compound & space group & case & functional & remark & ratio of the island's greatest width to its least & share of the island's perimeter (taken by the A step) [%] & share of the island's perimeter (taken by the B step) [%] & share of the island's perimeter (taken by the open step along [11-2]) [%] \\
\hline
aluminum & Fm3̄m & large 1-ML-high island on the (111)-oriented surface, 0 K equilibrium island shape from the energies of the close-packed square-microfaceted A step, the close-packed triangular-microfaceted B step and the open step parallel to [112̄], unreconstructed & r2SCAN+rVV10 on rescaled PBEsol geometries & this method missed its lab check; not converged with the slab's thickness or the k-mesh & 1.07 & 32 & 35 & 32 \\